gaseous HNCO (name: isocyanic acid) was studied in B2GP-PLYP-D3(BJ)//ωB97X-D3(BJ), where its vertical ionization energy equals 11.80 eV and its adiabatic IE equals 11.58 eV. gaseous RuI2(CO)2 (name: dicarbonyldiiodoruthenium) was studied in r²SCAN-D4//ωB97X-D3(BJ) (remark: not checked against measurements), where its vertical ionization energy equals 8.31 eV, its adiabatic IE equals 8.37 eV and its adiabatic electron affinity equals 3.00 eV. Within B2GP-PLYP-D3(BJ)//ωB97X-D3(BJ), gaseous Pd(PF3)2 (name: bis(trifluorophosphine)palladium) (remark: not checked against measurements) is found to have a vertical ionization energy of 9.51 eV, an adiabatic IE of 8.63 eV, a vertical EA of 0.48 eV, an adiabatic electron affinity of 0.78 eV and a vertical detachment energy of the anion of 1.12 eV. gaseous GeMe2(OH)2 (name: dihydroxydimethylgermane) was studied in PBE0-D3(BJ)//ωB97X-D3(BJ) (remark: not checked against measurements), where its vertical ionization energy equals 10.13 eV and its adiabatic IE equals 9.39 eV. Within PBE0-D3(BJ)//ωB97X-D3(BJ), gaseous ZnCl(NH2) (name: amidochlorozinc) (remark: not checked against measurements) is found to have a vertical ionization energy of 9.64 eV, an adiabatic IE of 9.29 eV, an adiabatic electron affinity of 0.46 eV and a vertical detachment energy of the anion of 1.64 eV. gaseous Mo(NtBu)H2 (name: (tert-butylimido)dihydridomolybdenum) was studied in CCSD(T)//ωB97X-D3(BJ) (remark: not checked against measurements), where its vertical ionization energy equals 8.29 eV, its adiabatic IE equals 6.71 eV, its vertical EA equals 0.80 eV, its adiabatic electron affinity equals 1.03 eV and its vertical detachment energy of the anion equals 1.65 eV. gaseous CHI (name: iodomethylene) was studied in PBE0-D3(BJ)//ωB97X-D3(BJ) (remark: a ground state's spin is unsure), where its vertical ionization energy equals 8.95 eV and its adiabatic IE equals 8.47 eV. gaseous GeH3(NEtMe) (name: (ethylmethylamino)germane) was studied in B2GP-PLYP-D3(BJ)//ωB97X-D3(BJ) (remark: not checked against measurements), where its vertical ionization energy equals 8.24 eV and its adiabatic IE equals 7.59 eV. Within CCSD(T)//ωB97X-D3(BJ), gaseous SiF2(NEtMe) (name: (ethylmethylamido)difluorosilicon) (remark: not checked against measurements; spin-contaminated) is found to have a vertical ionization energy of 8.15 eV. Within r²SCAN-D4//ωB97X-D3(BJ), gaseous GaCl2(NH3) (name: amminedichlorogallium) (remark: not checked against measurements) is found to have a vertical ionization energy of 8.05 eV, an adiabatic IE of 6.75 eV, a vertical EA of 1.30 eV, an adiabatic electron affinity EA_ad (anion fragments into a weakly bound complex) of 2.24 eV and an anion VDE (anion is a weakly bound complex of fragments) of 3.74 eV. Within CCSD(T)//ωB97X-D3(BJ), gaseous B(vinyl)2 (name: divinylboron) (remark: not checked against measurements) is found to have a vertical ionization energy of 6.31 eV, an adiabatic IE of 6.23 eV, a vertical EA of 0.19 eV, an adiabatic electron affinity of 0.51 eV and a vertical detachment energy of the anion of 0.75 eV. gaseous Y(iPr-fmd) (name: (N,N'-diisopropylformamidinato)yttrium) was studied in B2GP-PLYP-D3(BJ)//ωB97X-D3(BJ) (remark: not checked against measurements), where its vertical ionization energy equals 5.03 eV and its adiabatic IE equals 4.91 eV. gaseous SbCl2(NCO) (name: dichloro(isocyanato)antimony) was studied in r²SCAN-D4//ωB97X-D3(BJ) (remark: not checked against measurements), where its vertical ionization energy equals 10.47 eV, its adiabatic IE equals 10.01 eV, its vertical EA equals 0.54 eV, its adiabatic electron affinity equals 2.01 eV and its vertical detachment energy of the anion equals 3.48 eV. gaseous SiF2(NHMe) (name: difluoro(methylamido)silicon) was studied in PBE0-D3(BJ)//ωB97X-D3(BJ) (remark: not checked against measurements), where its vertical ionization energy equals 8.59 eV, its adiabatic IE equals 7.38 eV, its vertical EA equals 0.75 eV, its adiabatic electron affinity equals 1.58 eV and its vertical detachment energy of the anion equals 2.42 eV. gaseous Ir(C5Me5)(cod) (name: (1,5-cyclooctadiene)(pentamethylcyclopentadienyl)iridium) was studied in ωB97M-V//ωB97X-D3(BJ) (remark: not checked against measurements), where its vertical ionization energy equals 6.68 eV and its adiabatic IE equals 6.21 eV. gaseous AlCl3(PH3) (name: trichloro(phosphine)aluminium) was studied in r²SCAN-D4//ωB97X-D3(BJ) (remark: not checked against measurements), where its vertical ionization energy equals 10.24 eV, its adiabatic electron affinity equals 0.91 eV and its vertical detachment energy of the anion equals 2.14 eV. Within ωB97M-V//ωB97X-D3(BJ), gaseous NH3 (name: ammonia) is found to have a vertical ionization energy of 10.88 eV and an adiabatic IE of 10.12 eV. Within r²SCAN-D4//ωB97X-D3(BJ), gaseous TiCl2I (name: dichloroiodotitanium) is found to have a vertical ionization energy of 8.53 eV. Within r²SCAN-D4//ωB97X-D3(BJ), gaseous [InF3]2 (name: indium trifluoride dimer) (remark: not checked against measurements) is found to have a vertical ionization energy of 12.43 eV, an ionization energy (adiabatic, cation rearranged) of 11.60 eV, a vertical EA of 2.08 eV, an AEA with rearrangement upon electron attachment of 3.17 eV and a VDE of the rearranged anion of 4.82 eV. gaseous MoCl3(NEt2) (name: trichloro(diethylamido)molybdenum) was studied in r²SCAN-D4//ωB97X-D3(BJ) (remark: not checked against measurements), where its vertical ionization energy equals 7.45 eV, its adiabatic IE equals 7.12 eV, its vertical EA equals 1.03 eV, its adiabatic electron affinity equals 1.93 eV and its vertical detachment energy of the anion equals 2.70 eV. gaseous RuMe (name: methylruthenium) was studied in B2GP-PLYP-D3(BJ)//ωB97X-D3(BJ) (remark: not checked against measurements), where its vertical ionization energy equals 7.48 eV, its vertical EA equals 0.57 eV, its adiabatic electron affinity equals 0.59 eV and its vertical detachment energy of the anion equals 0.57 eV. Within ωB97M-V//ωB97X-D3(BJ), gaseous Nb(NH2)2 (name: diamidoniobium) (remark: not checked against measurements) is found to have a vertical ionization energy of 6.65 eV, an adiabatic IE of 6.33 eV, a vertical EA of 0.36 eV, an adiabatic electron affinity of 0.47 eV and a vertical detachment energy of the anion of 0.46 eV. Within PBE0-D3(BJ)//ωB97X-D3(BJ), gaseous AlPhCl (name: chloro(phenyl)aluminium) (remark: not checked against measurements) is found to have a vertical ionization energy of 7.74 eV, an adiabatic IE of 6.86 eV, a vertical EA of 1.21 eV, an adiabatic electron affinity of 1.66 eV and a vertical detachment energy of the anion of 2.06 eV. gaseous Ir(MeCp)2 (name: bis(methylcyclopentadienyl)iridium) was studied in B2GP-PLYP-D3(BJ)//ωB97X-D3(BJ) (remark: not checked against measurements), where its vertical ionization energy equals 4.26 eV, its adiabatic IE equals 3.74 eV, its adiabatic electron affinity equals 0.52 eV and its vertical detachment energy of the anion equals 1.39 eV. gaseous CoEt(CO)3 (name: tricarbonyl(ethyl)cobalt) was studied in B2GP-PLYP-D3(BJ)//ωB97X-D3(BJ) (remark: not checked against measurements; the double hybrid and the other functionals disagree; spin-contaminated), where its vertical ionization energy equals 9.03 eV, its adiabatic IE equals 8.62 eV and its AEA with rearrangement upon electron attachment equals -0.40 eV. Within r²SCAN-D4//ωB97X-D3(BJ), gaseous TaF4(OiPr) (name: tetrafluoro(isopropoxo)tantalum) (remark: not checked against measurements) is found to have a vertical ionization energy of 11.30 eV, an adiabatic IE of 9.89 eV, an adiabatic electron affinity of 0.69 eV and a vertical detachment energy of the anion of 1.91 eV. Within ωB97M-V//ωB97X-D3(BJ), gaseous Ir(acac)(cod) (name: (acetylacetonato)(1,5-cyclooctadiene)iridium) (remark: not checked against measurements) is found to have a vertical ionization energy of 6.90 eV, an adiabatic IE of 6.73 eV, an adiabatic electron affinity of 0.20 eV and a vertical detachment energy of the anion of 0.40 eV. Within r²SCAN-D4//ωB97X-D3(BJ), gaseous InMe2(OAc) (name: (acetato)dimethylindium) (remark: not checked against measurements) is found to have a vertical ionization energy of 9.21 eV, an adiabatic IE of 8.37 eV, an AEA with rearrangement upon electron attachment of 0.32 eV and a VDE of the rearranged anion of 1.78 eV. gaseous CF3CF=CHF (name: (Z)-1,2,3,3,3-pentafluoropropene) was studied in B2GP-PLYP-D3(BJ)//ωB97X-D3(BJ), where its vertical ionization energy equals 11.07 eV and its adiabatic IE equals 10.53 eV. Within PBE0-D3(BJ)//ωB97X-D3(BJ), gaseous Co(acac) (name: (acetylacetonato)cobalt) (remark: not checked against measurements) is found to have a vertical ionization energy of 6.62 eV, an adiabatic IE of 6.45 eV, a vertical EA of 0.38 eV and an adiabatic electron affinity of 0.46 eV. Within ωB97M-V//ωB97X-D3(BJ), gaseous [CuCl]2 (name: copper monochloride dimer) is found to have a vertical ionization energy of 9.28 eV. gaseous BCl3(PMe3) (name: trichloro(trimethylphosphine)boron) was studied in r²SCAN-D4//ωB97X-D3(BJ) (remark: not checked against measurements), where its vertical ionization energy equals 9.20 eV and its adiabatic ionization energy (cation is a weakly bound complex of fragments) equals 8.57 eV.